Task: estimate the DFT-r2SCAN result for SrNbO3 (space group Pnma).
Answer: smallest principal plasma frequency 4.68 eV, maximum plasma frequency over all directions 4.76 eV, a-axis plasma energy ħω_p 4.69 eV, ω$_{p}$ (E ∥ b) 4.76 eV, c-axis plasma frequency 4.68 eV and root mean square Fermi velocity 6.67 10⁵ m/s

Q: What does r2SCAN+rVV10 give for Na$_{3}$Sn$_{4}$S$_{8}$ (space group P2/m)?
A: The smallest principal plasma frequency is 0.64 eV, the ρλ figure of merit is 70.8 10⁻¹⁶ Ω m² and the ρ × λ (worst-case axis) is 375.5 10⁻¹⁶ Ω m².

Task: estimate the DFT-r2SCAN result for DyAgSi (space group P$\bar{6}$2m).
Answer: smallest principal plasma frequency 1.12 eV, maximum plasma frequency over all directions 1.88 eV, a-axis plasma energy ħω_p 1.12 eV, ω$_{p}$ (E ∥ b) 1.12 eV, c-axis plasma frequency 1.88 eV and root mean square Fermi velocity 3.45 10⁵ m/s

Task: estimate the DFT-PBEsol result for NiAs-type ScTe (space group P6$_{3}$/mmc).
Answer: smallest principal plasma frequency 2.94 eV, maximum plasma frequency over all directions 3.65 eV, a-axis plasma energy ħω_p 2.94 eV, ω$_{p}$ (E ∥ b) 2.94 eV, c-axis plasma frequency 3.65 eV and root mean square Fermi velocity 3.46 10⁵ m/s

Task: estimate the r2SCAN+rVV10 result for Sr$_{7}$Au$_{5}$ (space group C2/m).
Answer: smallest principal plasma frequency 2.28 eV, maximum plasma frequency over all directions 2.56 eV, a-axis plasma energy ħω_p 2.47 eV, ω$_{p}$ (E ∥ b) 2.28 eV, c-axis plasma frequency 2.55 eV and root mean square Fermi velocity 3.97 10⁵ m/s

Q: What does DFT-r2SCAN give for Cu$_{5}$Sn$_{2}$ (space group Cmcm)?
A: The smallest principal plasma frequency is 6.70 eV, the maximum plasma frequency over all directions is 7.87 eV, the a-axis plasma energy ħω_p is 7.80 eV, the ω$_{p}$ (E ∥ b) is 6.70 eV, the c-axis plasma frequency is 7.87 eV and the root mean square Fermi velocity is 9.98 10⁵ m/s.

Q: What does DFT-r2SCAN give for ScNiGe (space group Pnma)?
A: The smallest principal plasma frequency is 2.82 eV, the maximum plasma frequency over all directions is 4.45 eV, the a-axis plasma energy ħω_p is 3.15 eV, the ω$_{p}$ (E ∥ b) is 4.45 eV, the c-axis plasma frequency is 2.82 eV and the root mean square Fermi velocity is 4.11 10⁵ m/s.

Task: estimate the r2SCAN+rVV10 result for orthorhombic PdGe.
Answer: smallest principal plasma frequency 4.75 eV, maximum plasma frequency over all directions 5.49 eV, a-axis plasma energy ħω_p 5.49 eV, ω$_{p}$ (E ∥ b) 5.29 eV, c-axis plasma frequency 4.75 eV and root mean square Fermi velocity 8.20 10⁵ m/s

Task: estimate the DFT-r2SCAN result for Hf$_{2}$Zr$_{2}$C$_{3}$O (space group R$\bar{3}$m).
Answer: smallest principal plasma frequency 4.36 eV, maximum plasma frequency over all directions 4.84 eV, a-axis plasma energy ħω_p 4.36 eV, ω$_{p}$ (E ∥ b) 4.36 eV, c-axis plasma frequency 4.84 eV and root mean square Fermi velocity 5.63 10⁵ m/s

Task: estimate the DFT-r2SCAN result for ZrSnTe (space group P4/nmm).
Answer: smallest principal plasma frequency 0.81 eV, maximum plasma frequency over all directions 2.62 eV, a-axis plasma energy ħω_p 2.62 eV, ω$_{p}$ (E ∥ b) 2.62 eV, c-axis plasma frequency 0.81 eV and root mean square Fermi velocity 4.73 10⁵ m/s